First-principles data

## (110) slab in vacuum with 5 cation layers cleaved from bulk rock-salt MgO (space group Fm-3m), zero adsorbate coverage
r2SCAN+rVV10 results
remark: not checked against measurements
cation Bader charge averaged over cation layer 1 on both sides (layer 1 = outermost): 1.65 e
cation Bader charge averaged over cation layer 2 on both sides (layer 1 = outermost): 1.66 e
cation Bader charge averaged over cation layer 3 on both sides (layer 1 = outermost): 1.67 e

## β-Si<sub>3</sub>N<sub>4</sub> (P6<sub>3</sub>/m), H in an interstitial position paired with a substitutional Mg impurity at the Si site (H<sub>i</sub>–Mg<sub>Si</sub>), charge 0, Cs symmetry, local vibrational mode: the highest of 3 found about its light atoms, mainly a stretch of N-H
r²SCAN results
H→D isotope shift of the defect's harmonic vibrational frequency: -893.2 cm⁻¹
harmonic isotopic frequency ratio ω_H/ω<sub>D</sub> (D substituted for the H atom of the defect): 1.371
ν<sub>harm</sub>(¹⁵N) − ν<sub>harm</sub>(¹⁴N) for substitution of one N at a distance of 1.03 Å from the defect H: -6.9 cm⁻¹